DFT results

Task: estimate the HSE06 result for monoclinic SrB5C2N2H3 (space group Cm).
Answer: enthalpy of formation -0.6 eV atom⁻¹

Task: estimate the PBEsol result for Zr2Co3Ga (space group P63/mmc).
Answer: enthalpy of formation -0.5 eV atom⁻¹

Q: What does r2SCANh give for triclinic NaMg5Nb5O17(SO4) (space group P1)?
A: The enthalpy of formation is -2.7 eV atom⁻¹.

Q: What does r2SCAN+U give for tetragonal LiMnFeO4 (space group P4122)?
A: The enthalpy of formation is -2.0 eV atom⁻¹.